First-principles data

Sn₄PdNiOs₂Ta₄ in I4̄, +1.5% biaxial strain in the (001) plane by r2SCAN+rVV10 (remark: doubtful) -> harmonic mean of the directional hole effective masses 0.462 m₀
PbGe₃O₈ in C2/m, +1.6% uniaxial strain along [010] by SCAN -> harmonic mean of the directional hole effective masses 1.446 m₀
CsTl2TaSe4 in I-42m by rVV10 -> harmonic mean of the directional hole effective masses 0.583 m₀
In₂MgGeN₄ in I4̄2m by DFT (PBEsol) -> harmonic mean of the directional hole effective masses 0.271 m₀, G_Hill 65.56 GPa, E_VRH 170.8 GPa, C11 203.5 GPa, C12 110.8 GPa
C2N2Se3 in Pnma, at 1 GPa by r2SCAN+D3(BJ) (remark: doubtful) -> harmonic mean of the directional hole effective masses 1.253 m₀
tin monoxide in Pmn2₁, +4.5% shear strain between [100] and [001] by rev-vdW-DF2 -> harmonic mean of the directional hole effective masses 0.885 m₀, energy difference ΔE with respect to the unstrained lattice 2.863 meV/atom, τ_shear 1.063 GPa
Mg3Cd2HgTe6 in Cm, +1.5% uniaxial strain along [100] by DFT (PBEsol) -> harmonic mean of the directional hole effective masses 0.273 m₀, energy difference ΔE with respect to the unstrained lattice 0.805 meV/atom, σ (uniaxial, tension positive) 0.532 GPa
Cs2Ca2PAs in P4mm by DFT-LDA -> harmonic mean of the directional hole effective masses 1.044 m₀
Cu₂SiSe₃ in Cc by DFT (PBEsol) (remark: doubtful: the gap is so narrow that the bands may be inverted) -> harmonic mean of the directional hole effective masses 0.158 m₀
gamma-glycine (C2H5NO2) in P31, at 1 GPa by r2SCAN+D3(BJ) (remark: doubtful) -> harmonic mean of the directional hole effective masses 5.159 m₀
gamma-GaSe in R3m, +1% uniaxial strain along [11-20] by optB88-vdW -> harmonic mean of the directional hole effective masses 0.263 m₀ [experiment: GaSe (phase not stated): hole mass = 0.5 m_e (density-of-states, approximate value, p-type, Hall constant)]
AuBa₂P in R3m by r2SCAN+D4 (remark: doubtful) -> harmonic mean of the directional hole effective masses 4.295 m₀
Pb₄MgSSe₄ in I4/m, at 1.5 GPa by DFT (PBEsol) -> harmonic mean of the directional hole effective masses 0.165 m₀
PtSn₂ZrSe₈ in P2/m by r2SCAN+D3(BJ) -> harmonic mean of the directional hole effective masses 0.496 m₀
carbon dioxide in R3̄c, at 1 GPa by DFT-LDA -> harmonic mean of the directional hole effective masses 4.441 m₀
C4H3N3 in Pc, +1.5% uniaxial strain along [001] by r2SCAN+D3(BJ)-ATM -> harmonic mean of the directional hole effective masses 5.592 m₀, energy difference ΔE with respect to the unstrained lattice 0.366 meV/atom, σ (uniaxial, tension positive) 0.726 GPa
Mg3HgTi4N8 in P1 by r2SCAN meta-GGA -> harmonic mean of the directional hole effective masses 0.764 m₀
Sr2SnS3 in C2/c by WC (remark: doubtful) -> harmonic mean of the directional hole effective masses 0.402 m₀
Al₂SeSCl₂ in Pm by r2SCAN+D4 (remark: doubtful) -> harmonic mean of the directional hole effective masses 0.907 m₀
BiYSr₂O₂Te₃ in Cm, -1.2% biaxial strain in the (001) plane by DFT (PBEsol) -> harmonic mean of the directional hole effective masses 0.516 m₀, energy difference ΔE with respect to the unstrained lattice 2.204 meV/atom, mean in-plane stress (negative in compression) -1.050 GPa
barium orthosilicate in P2₁/m, -3.6% biaxial strain in the (100) plane by DFT-LDA (remark: doubtful) -> harmonic mean of the directional hole effective masses 5.225 m₀
BaSbO₃ in C2/m, +0.75% uniaxial strain along [001] by HSE06 hybrid DFT (remark: doubtful) -> harmonic mean of the directional hole effective masses 0.597 m₀
PtSrSb₂O₆ in R3 by r2SCAN meta-GGA (remark: doubtful: it relaxed to a cell whose proportions differ from the given one's by over 8%) -> harmonic mean of the directional hole effective masses 4.286 m₀
Ca₂SrTe₃ in P3̄m1 by WC -> harmonic mean of the directional hole effective masses 0.315 m₀, median optical transition energy 4.627 eV